First-principles data

orthorhombic hafnium oxide (HfO2) (space group Pca21), complex formed by a Ta atom occupying a Hf lattice site and a Sr atom occupying a Hf lattice site by HSE06 (remark: Sr_Hf–Ta_Hf(-7) may not be converged; some electrons of Sr_Hf–Ta_Hf(-7) may be the host's own) → net spin moment at charge -7 0 μB